formula & space group & system & method & remark & result \\
\hline
TiWCu & P4/nmm, tetragonal & +1.2% biaxial strain in the (110) plane & DFT-PBEsol & - & theoretical band-gap energy 0.0 eV \\
AlBAs₂ & P4̄m2, tetragonal & - & PBEsol on HSE06 bands with spin–orbit coupling & doubtful & c-axis μ_p at 300 K 838.3 cm² V⁻¹ s⁻¹; hole mobility along the stress direction at 300 K 838.3 cm² V⁻¹ s⁻¹ \\
BaPdCdGa & R3m, rhombohedral & -1% uniaxial strain along [0001] & optB86b-vdW & - & cell volume per atom 26 Å³/atom \\
ordered Cd₀.₂₅Hg₀.₅Zn₀.₂₅Te₀.₂₅S₀.₇₅ & Cm, monoclinic & - & Stillinger-Weber (force field) & - & speed of sound (shear waves, polycrystal) 2.025 km/s; Debye temperature Θ_D from the average sound velocity 229.1 K \\
LaSeF & R3̄m, rhombohedral & - & DFT-r2SCAN & - & hole effective mass (harmonic mean over directions) 0.768 m_e \\
BaGa₃Al & I4mm, tetragonal & - & DFT-r2SCAN & - & electronic density of states near the Fermi level (within about 0.2 eV) 0.279 states/eV per atom; direction-averaged ω_p 4.558 eV; Drude plasma frequency for light polarized in the basal plane 5.043 eV; intraband plasma frequency ω_p (E ∥ c) 3.385 eV; direction-averaged ρλ 20.23 10⁻¹⁶ Ω m²; resistivity–mean free path product in the basal plane 17.03 10⁻¹⁶ Ω m² \\
Zn2Cd3HgO6 & P1 & - & MACE-MPA-0+D3(BJ) (machine-learned potential) & - & Hill-averaged shear modulus G_H 19.44 GPa; Young's modulus (Voigt–Reuss–Hill average) 55.01 GPa; highest phonon frequency at q = 0 for the cell used in the calculation 491.6 1/cm; mixing energy relative to ZnCd₂O₃ and ZnHg₂O₃ in the Cc structure 0.921 meV/atom; Poisson's ratio (Hill) 0.415; polycrystalline longitudinal sound velocity 4.369 km/s \\
MgAg2SiS4 & Pmn21 & - & DFT-PBEsol & - & hole effective mass (harmonic mean over directions) 1.010 m_e; Hill-averaged shear modulus G_H 17.25 GPa; Young's modulus (Voigt–Reuss–Hill average) 47.46 GPa; highest phonon frequency at q = 0 for the cell used in the calculation 520.7 1/cm; Poisson's ratio (Hill) 0.375; polycrystalline longitudinal sound velocity 4.702 km/s \\
LaNi₂PC & Cmcm, orthorhombic & - & DFT-HSE06 & - & minimum optical phonon frequency ω_min at the Γ point (imaginary modes negative) 104.3 1/cm \\
ordered Cs₀.₅K₀.₅InCl₃ & R3, rhombohedral & - & r²SCAN+D3(BJ)-ATM & - & ε(0) 11 \\
ScSeCl & Pmmn & - & DFT (LDA) & doubtful & hole effective mass (harmonic mean over directions) 0.471 m_e \\
AgCuIn₂S₄ & I4̄, tetragonal & - & MACE-MPA-0 (machine-learned potential) & - & formation energy -0.5 eV per atom \\
ordered CdSe₀.₂Te₀.₈ & I4̄m2, tetragonal & - & DFT-PBEsol & - & hole effective mass (harmonic mean over directions) 0.141 m_e; Hill-averaged shear modulus G_H 14.28 GPa; Young's modulus (Voigt–Reuss–Hill average) 38.59 GPa; C11 66.87 GPa; C12 26.05 GPa \\
MgHf₂C & P6₃/mmc, hexagonal & - & DFT-PBEsol & doubtful: the average over energy may be far from the value at the Fermi level itself, and can even change the other way & electronic density of states near the Fermi level (within about 0.2 eV) 0.680 states/eV per atom \\
Ni₂CuAl₃ & P3̄m1, trigonal & - & DFT-PBEsol & - & compression modulus 161 GPa \\
ZrPdLi & Fmm2 & - & DFT-r2SCAN & - & cell volume per atom 17 Å³/atom \\